First-principles data

According to SG4, Ru replacing Mo (Ru_Mo) in MoN in P3m1, No. 156 (1 in 18) has a density of states within about 0.4 eV of the Fermi level of 0.508 states/eV per atom.
According to HSE06, Mn substituting for W in CaWO4 in I41/a (12.5% Mn) has a calculated widest gap near the Fermi level of 2.254 eV, a calculated gap between filled and empty levels of 2.254 eV, a net spin moment of the cell of 1 μB and a largest spin moment on one atom of 0.879 μB.
According to r2SCAN+rVV10, Mg₂SbAsSe₆ in R3, No. 146 has a median energy of the optical transitions of 4.617 eV.
According to r²SCAN, TaNbNi₂ in Imma, No. 74 has a formation energy of -0.19 eV/atom.